Simulation summary

We ran DD-RSH-CAM on the Sb(Al) defect in normal spinel MgAl2O4 and found that its distance from the Sb atom to its nearest neighbour, O (charge +2) is 1.95 Å, its displacement of the Sb atom from the lattice site (charge +2) is 0.00 Å, its distance from the Sb atom to its nearest neighbour, O (charge 0) is 2.19 Å, its displacement of the Sb atom from the lattice site (charge 0) is 0.01 Å, its distance from the Sb atom to its nearest neighbour, O (charge -2) is 2.24 Å and its displacement of the Sb atom from the lattice site (charge -2) is 0.01 Å.